Computed values

Q: What does r2SCAN+DMFT at 600 K with U = 5.7 eV, J = 1.1 eV and a fixed double counting, paramagnetic, from the conductivity under 0.5 eV give for NbMn2 (space group P63/mmc) (u: 5.7, j: 1.1, double counting: fixed, bands: r2scan, kelvin: 600, wavelength: 5000)?
A: The plasma energy of the conductivity under 0.5 eV by DMFT is 4.14 eV.

Task: estimate the r2SCAN+U result for Sr2Cu(BO3)2 (space group P21/c).
Answer: density 4.36 g/cm³ and energy above competing phases -10 meV/atom